crystal; space group; case; method; remark; result
MgO; -; Mg monovacancy paired with F on the O site, charge +2, spin 3/2, about C2v symmetry, nucleus: O with 5 Mg at 2.06 to 2.08 Å, 3.01 Å from the atom with the most spin, mean of 2 alike; HSE06; HSE06, which gave the structure, may spread the hole too far; "isotropic hyperfine parameter a for ¹⁷O -6.50 MHz; A_dip(¹⁷O) (A∥ = A_iso + 2A_dip) -7.35 MHz; C_Q(¹⁷O) -1.89 MHz; quadrupole asymmetry parameter 0.16; atomic spin population (Voronoi partitioning) 0.170 electrons; atomic s spin population ρ_s (PAW sphere) 0.004 electrons"
alpha-Al2O3; R-3c; Rh on Al's site, charge +1, spin 1/2, about C1 symmetry, nucleus: O with 3 Al at 1.86 to 2.00 Å and 1 Rh at 1.95 Å, 1.95 Å from the atom with the most spin; HSE06; -; "isotropic hyperfine parameter a for ¹⁷O -5.71 MHz; A_dip(¹⁷O) (A∥ = A_iso + 2A_dip) -9.17 MHz; C_Q(¹⁷O) -5.01 MHz; quadrupole asymmetry parameter 0.49; atomic spin population (Voronoi partitioning) 0.044 electrons; atomic s spin population ρ_s (PAW sphere) 0.001 electrons"
rutile SnO2; P42/mnm; Co on Sn's site, charge +1, spin 1, about C2v symmetry, nucleus: O with 1 Co at 1.99 Å and 2 Sn at 2.28 Å, 1.99 Å from the atom with the most spin; DD-PBE0 on HSE06 geometries; the ground state is unsure; "isotropic hyperfine parameter a for ¹⁷O -28.2 MHz; A_dip(¹⁷O) (A∥ = A_iso + 2A_dip) -64.0 MHz; C_Q(¹⁷O) -11.7 MHz; atomic spin population (Voronoi partitioning) 0.861 electrons"
wurtzite ZnO; P63mc; Ag on Zn's site next to In on Zn's site, charge +1, spin 1/2, about C1 symmetry, nucleus: O with 3 Zn at 1.93 to 1.99 Å and 1 Ag at 2.07 Å, 2.07 Å from the atom with the most spin; PBEsol on HSE06 geometries; -; "isotropic hyperfine parameter a for ¹⁷O -10.2 MHz; A_dip(¹⁷O) (A∥ = A_iso + 2A_dip) -21.2 MHz; C_Q(¹⁷O) -1.59 MHz; atomic spin population (Voronoi partitioning) 0.133 electrons"
m-HfO2; -; Hf monovacancy paired with S on the O site, charge -1, spin 1/2, on the O site with 3 Hf at a mean 2.08 Å, about C1 symmetry, nucleus: O with 3 Hf at 2.05 to 2.10 Å, 2.76 Å from the atom with the most spin; r²SCAN on HSE06 geometries; "this charge is never the stable one; in a test radical the isotropic part was over 25% off the all-electron value"; "isotropic hyperfine parameter a for ¹⁷O -7.68 MHz; A_dip(¹⁷O) (A∥ = A_iso + 2A_dip) -2.19 MHz"
ZrHfO4; Pc; N on the O site paired with Ga on the Hf site, polar orthorhombic phase, Hf and Zr in alternate (001) planes, charge +3, spin 1/2, on the O site with 1 Hf and 2 Zr at a mean 2.11 Å, about C1 symmetry, nucleus: O with 1 N at 1.30 Å, 1 Zr at 2.20 Å and 1 Hf at 2.42 Å, 1.3 Å from the atom with the most spin; HSE06; -; "isotropic hyperfine parameter a for ¹⁷O -29.3 MHz; A_dip(¹⁷O) (A∥ = A_iso + 2A_dip) -46.8 MHz; C_Q(¹⁷O) -11.4 MHz; quadrupole asymmetry parameter 0.50; atomic spin population (Voronoi partitioning) 0.258 electrons; atomic s spin population ρ_s (PAW sphere) 0.005 electrons"
HfSiO4; I41/amd; Co on the Hf site, charge -1, spin 2, about C2v symmetry, nucleus: O with 1 Si at 1.62 Å, 1 Hf at 2.10 Å and 1 Co at 2.12 Å, 2.12 Å from the atom with the most spin, mean of 2 alike; DD-PBE0 on HSE06 geometries; -; "isotropic hyperfine parameter a for ¹⁷O -13.2 MHz; A_dip(¹⁷O) (A∥ = A_iso + 2A_dip) -5.85 MHz; C_Q(¹⁷O) 3.58 MHz; atomic spin population (Voronoi partitioning) 0.121 electrons"
monoclinic ZrO2; P21/c; F interstitial paired with Cl on the O site, charge +1, spin 1/2, on the O site with 3 Zr at a mean 2.09 Å, about C1 symmetry, nucleus: O with 4 Zr at 2.17 to 2.26 Å, 2.66 Å from the atom with the most spin; r²SCAN on HSE06 geometries; "this charge is never the stable one; in a test radical the isotropic part was over 25% off the all-electron value"; "isotropic hyperfine parameter a for ¹⁷O -9.34 MHz; A_dip(¹⁷O) (A∥ = A_iso + 2A_dip) -4.69 MHz"
low quartz (SiO2); -; Na interstitial paired with Mg on the Si site, charge 0, spin 1/2, about C1 symmetry, nucleus: O with 2 Si at 1.62 Å, 4.82 Å from the atom with the most spin; r²SCAN on HSE06 geometries; in a test radical the isotropic part was over 25% off the all-electron value; "isotropic hyperfine parameter a for ¹⁷O -10.3 MHz; A_dip(¹⁷O) (A∥ = A_iso + 2A_dip) -3.01 MHz"
bixbyite In2O3; Ia-3; Mg on In's site next to Ti on In's site, charge +1, spin 1/2, on the In site with 6 O at a mean 2.18 Å and the In site with 6 O at a mean 2.19 Å, about C1 symmetry, nucleus: O with 1 Ti at 1.93 Å and 3 In at 2.32 to 2.48 Å, 2.25 Å from the atom with the most spin; HSE06; a lower, rearranged state exists; "isotropic hyperfine parameter a for ¹⁷O -49.9 MHz; A_dip(¹⁷O) (A∥ = A_iso + 2A_dip) -49.5 MHz; C_Q(¹⁷O) -3.92 MHz; quadrupole asymmetry parameter 0.04; atomic spin population (Voronoi partitioning) 0.303 electrons; atomic s spin population ρ_s (PAW sphere) 0.008 electrons"
hexagonal La2O3; -; N on the O site paired with Ge on the La site, charge +1, spin 1/2, on the O site with 4 La at a mean 2.39 Å, about C1 symmetry, nucleus: O with 5 La at 2.41 to 2.90 Å and 1 N at 2.75 Å, 2.75 Å from the atom with the most spin; DD-PBE0 on HSE06 geometries; this charge is never the stable one; "isotropic hyperfine parameter a for ¹⁷O -25.0 MHz; A_dip(¹⁷O) (A∥ = A_iso + 2A_dip) -19.1 MHz; C_Q(¹⁷O) 0.89 MHz; atomic spin population (Voronoi partitioning) 0.114 electrons"
tetragonal GeO2; -; N on the O site paired with As on the Ge site, charge +1, spin 1/2, about Cs symmetry, nucleus: O with 3 Ge at 1.87 to 1.91 Å, 2.69 Å from the atom with the most spin, mean of 2 alike; r²SCAN on HSE06 geometries; in a test radical the isotropic part was over 25% off the all-electron value; "isotropic hyperfine parameter a for ¹⁷O -5.79 MHz; A_dip(¹⁷O) (A∥ = A_iso + 2A_dip) -4.02 MHz"